DFT results

Within r2SCAN, GaSeCl (Pnnm, no. 58) is found to have a calculated density of 3.84 g/cm^3, an energy relative to competing phases of -42 meV atom⁻¹ and a crystal binding energy relative to isolated atoms of 3.24 eV/atom. In the lab, GaSeCl (phase not stated) shows a density of 3.54 g/cm³. Within r2SCAN, Na5Ba4SrMg5Ga5Se20 (I-4, no. 82) is found to have a k²_max (thickness-shear mode) of 14.8 %, a largest thin-film transverse piezoelectric coefficient e31,f of 1.01 C m⁻² and a (e31,f²/ε)_max of 9.1 GPa. Within G0W0@r2SCAN, Ag5Ta3F20 (Cmm2) is found to have an onset energy of fast electron-initiated impact ionization (G0W0) of 10.1 eV, an electron lifetime τ(E_c + 15 eV) from G_0W_0 of 2.74 fs and a calculated G₀W₀ bandgap E_g entering the impact ionisation rates of 4.86 eV. yttrium tantalum niobium oxide (Y3Ta2NbO12) (C2/c, no. 15) was studied in HSE06, where its calculated energy gap including spin-orbit interaction equals 5.32 eV. Within r2SCAN, a (013) slab of cobalt zinc boride (Co7ZnB4) (Amm2, no. 38) is found to have a surface energy σ of 2.40 J m⁻². KBaNb2O6 (Fm-3m) was studied in r2SCAN, where its cell volume per atom equals 13.3 Å^3/atom. calcium yttrium magnesium silicide (CaYMgSi2) (Pnma, no. 62) was studied in r2SCAN, where its bulk modulus B_0 equals 66 GPa. Within r2SCAN+rVV10, a (10-12) slab of Rb2Na2Sn2Sb2BrCl (P-3m1, no. 164) is found to have a surface energy σ of 0.44 J m⁻². sodium cadmium antimonide (NaCdSb) (Pnma, no. 62) was studied in r2SCAN, where its bulk modulus B_0 equals 36 GPa. Within HSE06, yttrium indium telluride (YInTe2) (R-3m, no. 166) is found to have a calculated E_gap of 0.23 eV. Within r2SCAN, LuYGaSbO7 (Imma, no. 74) is found to have a calculated density of 7.23 g/cm^3, an energy relative to competing phases of 10 meV atom⁻¹ and a crystal binding energy relative to isolated atoms of 5.87 eV/atom. ScTiCuAl4Si (Pmm2, no. 25) was studied in r2SCAN, where its cell volume per atom equals 15.3 Å^3/atom.